Calculated properties

crystal; space group; case; functional; remark; result; experiment
TiCo5; Cmmm, no. 65; -; BEEF-vdW; doubtful; total magnetic moment per atom 1.0 μB/atom; -
HfPtCuIn; F-43m; -; r2SCAN+SOC; -; calculated band gap 0.0 eV; -
cubic CaF2(311) surface; -; 9.8-Å-thick slab; PBEsol; -; E_vac − E_VBM 7.5 eV; CaF2 (Fm-3m): ionisation energy 11.96 eV (printed as work function, counted from valence band top)
Mn2Cr3GaS8; R-3m, no. 166; Cu substitutional on Mn, site fraction 1/4; r2SCAN; -; "lattice parameter a 7.095 Å; c 17.52 Å; mean distance between the dopant and its 4 nearest neighbours 2.309 Å; relative change in mean atomic volume -1.957 %"; -
Ag2In2SeTe3; C2, no. 5; -; r2SCAN; -; "directionally averaged hole effective mass (harmonic mean) 0.150 m₀; VRH shear modulus G 14.16 GPa; VRH Young's modulus 38.32 GPa; ν_H 0.353; longitudinal acoustic velocity (polycrystalline average) 3.280 km/s; transverse acoustic velocity v_T in polycrystalline form 1.563 km/s"; -
Cu4CoSn2S7; C2, no. 5; -; r2SCAN; not the ground state; formation enthalpy -0.5 eV/atom; -
Sc4PtNi2Au(11-20) surface; R-3m, no. 166; 9.1-Å-thick slab; HSE06; -; calculated band gap 0.0 eV; -
ScRhNi2B; P4/mmm, no. 123; neutral O interstitial defect, 30-atom cell, μ_i = μ_i(pure element); HSE06; doubtful: it includes the strain energy of another functional's geometry; E_f -2.6 eV; -